| Formula | Case | Method | Remark | Reaction energy per added molecule (from 0 to 0.9 per nm²) [eV] | Reaction energy per added molecule (from 0.9 to 1.8 per nm²) [eV] | Reaction energy per added molecule (from 1.8 to 2.7 per nm²) [eV] | Reaction energy per added molecule (from 2.7 to 3.6 per nm²) [eV] |
|---|---|---|---|---|---|---|---|
| a-Al2O3 slab with 7.2 surface OH per nm² | inhibitor layer of butylsilane (bound by SiH3(nBu) + H* → SiC4H11* + H2), in-plane cell area 1.11 nm² | rev-vdW-DF2//r2SCAN+rVV10 | r2SCAN+rVV10 missed its lab check on layers' densities and losses; one patch of a glass that a learned potential made; sensitive to the site; the slab has a lower form | -1.42 | -1.49 | -1.12 | -1.11 |